| Compound | System | Method | Remark | Axial stress at an applied strain of 21% [GPa] |
|---|---|---|---|---|
| Te substituting for Cu at the Σ9 (221)[1-10] symmetric tilt grain boundary in fcc Cu | one Te atom per 0.39 nm² of boundary, pulled along its normal at 0 K with the lateral lattice held, 80-site bicrystal 5.1 Å across at its narrowest with boundaries 12 Å apart, strain counted from the clean bicrystal's length, tension positive | RPBE | not fully relaxed | 4.9 |